We ran r²SCAN+rVV10 on Ti4Te3SeH4I4 (space group R3m) and found that its directionally averaged hole effective mass (harmonic mean) is 0.861 m0.
When BaNiF6 (space group R-3m) (+4.5% biaxial strain in the (0001) plane, other dimensions held) is calculated with GGA-PBEsol, the average in-plane stress (σ$_{xx}$ + σ$_{yy}$)/2 (tensile > 0) is 3.497 GPa.